Computed values

reaction 7/2 [AlH(CH3)2]2(g) + TiF4(g) → TiAl2(s) + 4 Al(CH3)2F(g) + AlH2(CH3)(g) + 5 CH4(g); RPBE//rev-vdW-DF2 (remark: this method missed its lab check, putting depositions too far uphill); ΔEel for the reaction: -1.83 eV; thermodynamic driving force as ΔG of reaction at 200 °C, each gas at 1 bar: -5.16 eV; thermodynamic driving force as ΔG of reaction at 300 °C, each gas at 1 bar: -5.87 eV; thermodynamic driving force as ΔG of reaction at 400 °C, each gas at 1 bar: -6.57 eV